DFT results

RPA@r2SCAN run on orthorhombic Mg2NbN3 (space group Cmcm) finished: heat of formation = -1.1 eV/atom